SrTiSb [I4/mmm], under biaxial strain of -0.5% in the (110) plane | MACE-MPA-0 (machine-learned potential) (remark: without LO-TO splitting) | highest zone-center phonon 164 cm⁻¹
ordered Hg0.8Cd0.2Se0.2Te0.8 [R3m] | DFT (PBEsol) (remark: without LO-TO splitting) | highest zone-center phonon 160 cm⁻¹
Co3Si [Fm-3m] | optB88-vdW (remark: without LO-TO splitting) | highest zone-center phonon 305 cm⁻¹
RbAg2H2F [I4/mmm] | HSE06 hybrid DFT (remark: without LO-TO splitting) | highest zone-center phonon 1398 cm⁻¹